## bare Cu(110), inhibitor layer of aniline (bound by aniline → C6H6N* + ½ H2), 1.08 nm² cell
RPBE//r2SCAN+rVV10 results
remark: r2SCAN+rVV10 missed its lab check on layers' densities and losses
saturation coverage (until sites run out or further molecules gain over 0.9 eV less than the first): 3.7 molecules per nm²

## bare GaAs (110) substrate, C atom (in C2H6N; bonded to 3 H and N; one of 2 alike) of the adsorbed product of the step Hf(NMe2)4 → Hf(NMe2)3* + NMe2*, surface concentration Γ = 0.74 nm⁻²
r2SCAN on r2SCAN+rVV10 geometries results
remark: the product may have lower forms
Bader charge of C (ground state): 0.39 e
Bader charge of C (with the core hole, counting its charge): -0.74 e
adsorbate's gain of Bader electrons with the core hole (which overstates the charge transfer): 0.18

## fragmentation of adsorbed Co(CO)(NO) into Co(CO) and NO adspecies on Si-terminated CoSi2(111)
rev-vdW-DF2 results
remark: the saddle has no imaginary mode on a rigid slab
Co-N distance in the transition state (breaking bond): 2.63 Å
net Bader charge on the adsorbate in the transition state: -0.59 e
zero-point correction to the forward barrier: 0.00 eV

## amorphous phase of In-Ga-Zn-O with 1:3:2 cation stoichiometry, In atom (bonded to 6 O; 3.00 Å from the defect) at interstitial H (charge +1; as a hydroxyl; nearest metals Ga at 2.4 Å, Zn at 2.5 Å, Ga at 2.9 Å, In at 3.0 Å and In at 3.0 Å)
LAK on r2SCAN geometries results
remark: such values missed their lab check, which had only other elements; a learned potential made the glass
quadrupole coupling C_Q of ¹¹⁵In: 306 MHz

## clean InN(11-20), reaction Ge (adatom) + In (top layer) → Ge (top layer) + In (adatom) (an adatom's exchange into the top layer), 1.40 nm² cell
transition-state theory on r2SCAN+rVV10 results
remark: not checked against measurements
log10 of the rate constant of crossing the barrier in s⁻¹ (400 °C): 7.1
log10 of the rate constant of crossing the barrier in s⁻¹ (550 °C): 8.1
log10 of the rate constant of crossing the barrier in s⁻¹ (700 °C): 8.8

## cleavage by aqueous HF of the Si–N bond of Si(OH)2-NH in cyclic Si(OH)2NH(SiH2NH)2, a cluster model for silicon nitride, 3 extra explicit H2O, [etchant] = 1 M, associative pathway
LC-ωPBE-D3(BJ)/SMD//B3LYP-D4 results
remark: this method missed its lab check
Gibbs energy of the reactant complex relative to the separated reactants (25 °C): 25.5 kJ/mol
Gibbs energy of the first transition state relative to the separated reactants (Si-F forms, 25 °C): 41.4 kJ/mol
Gibbs energy of the intermediate relative to the separated reactants (adduct, 25 °C): -8.1 kJ/mol
Gibbs energy of the second transition state relative to the separated reactants (Si-N breaks, 25 °C): 0.8 kJ/mol
Gibbs energy of the product complex relative to the separated reactants (25 °C): -36.4 kJ/mol

## SiH4* → SiH3* + H* on Rh(111) already carrying 4.0 × 10¹⁴ Cl adatoms/cm², slab cell with a surface area of 1.01 nm²
harmonic transition-state theory on optB88-vdW//rev-vdW-DF2 results
remark: the same calculation in rev-vdW-DF2 missed its lab check on clean surfaces' barriers; an adsorbed state may be short-lived; it may split as it lands; no saddle was found on the path; further bonds break past the saddle
log10 of the forward rate constant in s⁻¹ (200 °C): 12.2
log10 of the forward rate constant in s⁻¹ (300 °C): 12.4
log10 of the forward rate constant in s⁻¹ (400 °C): 12.6

## hydrogenated amorphous silicon carbonitride (a-SiCN:H, 39 at.% H, Si36N22C28H54 cell), reaction Si-CH3 + NH3 → Si-NH2 + CH4 of one molecule with one Si-CH3 bond, at a typical Si–C linkage of 1.87 Å, target Si bonded to 2 N and 2 C, leaving C to 3 H and 1 Si, with Si–C–X angles of 107°, 111° and 115°
transition-state theory on r2SCAN+rVV10 results
remark: not checked against measurements; the glass is a bond-switching model; other bonds change too; may be several orders of magnitude too high; includes the molecule's move from another atom, where it may react more easily; no tunnelling or back reaction
log10 of the rate constant in s⁻¹ (once the molecule is beside the bond, 25 °C): -6.7

## one Re atom on a perfect, vacancy-free 1H-MoSe2 ML sheet (freestanding)
rev-vdW-DF2 on r2SCAN+rVV10 geometries results
remark: the same calculation in r2SCAN+rVV10 missed its lab check; a second code binds it more weakly
binding energy (at its deepest site, against the free atom, positive if bound): 2.68 eV
energy relative to the free atom (at the transition state for passing through): -1.40 eV

## EtCOOH adsorbed on β-Si3N4(0001) with 6.0 NH2 and 6.0 NH per nm², coverage 0.67 per nm², intact
r2SCAN+rVV10 results
shortest hydrogen bond (O-H···N, from the adsorbate's H to the acceptor): 1.57 Å
largest change in O-H bond length on adsorption: 0.079 Å
largest change in C-O bond length on adsorption: -0.036 Å

## hydroxylated monoclinic HfO2(-111), with 2.3 terminal OH and 2.3 bridging OH per nm², surface O atom (bonded to Hf, and to S of the adsorbate; accepting an H bond from O; 0.2 Å above the adsorbate-free surface's top heavy atom) beside reacted SOCl2 (split into ClOS (on Hf and O) and Cl (on Hf)), coverage 0.76 per nm²
PBEsol ΔSCF on r2SCAN+rVV10 geometries results
remark: its lab check passed, but had no case like this; other products may be lower
core-level O 1s binding energy (from the vacuum level of the adsorbate-free surface, calibrated to one measured line): 537.90 eV
core-level O 1s binding-energy shift (relative to the substrate's own line): 2.55 eV

## the reaction Si3H8* → SiH3SiH2SiH2* + H* on Ni/Si-terminated NiSi(010) (axes b < a < c)
harmonic transition-state theory on optB88-vdW//rev-vdW-DF2 results
remark: the same calculation in rev-vdW-DF2 missed its lab check on barriers; the barrier may be too low, as DFT didn't follow the whole path
log10 of the backward rate constant in s⁻¹ (300 °C, per site at unit coverages): 7.7
log10 of the reaction probability per collision from the gas (300 °C): 0.0